First-principles data

- AsPTa, (100) film, thickness t ≈ 12 Å (ordered-cell indices): RPBE E_vac − E_F 4.63 eV
- monoclinic Ga₃In₃S₂Se₄ (No. 8): PBE+D3(BJ) cell parameter a 16.28 angstrom, lattice constant b 3.835 angstrom, cell length c 11.99 angstrom, ρ_calc 5.018 g/cm³, mean NN distance 2.485 angstrom, conventional unit cell angle β 124.4 deg
- monoclinic SZn (No. 8), Cd dopant on a Zn site (site 3 of 6), sublattice concentration 1/18: PBE cell parameter a 6.699 angstrom, lattice constant b 3.867 angstrom, cell length c 19.11 angstrom, average bond length at the dopant site (4 nearest neighbors) 2.526 angstrom, per-atom volume change ΔV/V_0 1.399 %
- Zn2SSe (R3m), (11-20) surface, 5.8 Å film: LDA calculated VBM–CBM gap 2.07 eV